{"compound": "grain boundary diffusion of Ni along the Σ5 (210)[001] symmetric tilt grain boundary in fcc Rh", "method": "RPBE", "remark": "the same calculation in r2SCAN missed its lab check", "Em(Ni_Rh–V_Rh) along [001] [eV]": 1.13, "Em(Ni_Rh–V_Rh) along [12̄0] [eV]": 1.38, "migration energy of the Ni interstitial or interstitialcy along [001] [eV]": 1.18, "migration energy of the Ni interstitial or interstitialcy along [12̄0] [eV]": 1.72}